Simulation summary

## CH2CH2I adsorbed on Ir(111) precovered with 1.9 hfac per nm², 1.61 nm² cell, hfac: hexafluoroacetylacetonate
optB88-vdW//rev-vdW-DF2 results
remark: the same calculation in rev-vdW-DF2 missed its lab check on clean surfaces; the clean surface's cell may differ in width
change in adsorption energy from the clean surface (positive if weaker): 0.01 eV

## SiH3CH3 adsorbate on the Si-terminated (011) surface of IrSi (axis setting b < a < c) precovered with 8.9 Cl atoms per nm², 1.57 nm² of surface per periodic cell
rev-vdW-DF2 results
remark: this method missed its lab check on clean surfaces; it may split as it lands
change in adsorption energy from the clean surface (positive if weaker): 0.12 eV